Calculated properties

1. gaseous OsH2⁺, quartet, cation of: osmium dihydride: ωB97X-D3(BJ) Os–H distance (center to ligand) 1.621 Å, angle H-Os-H 38 °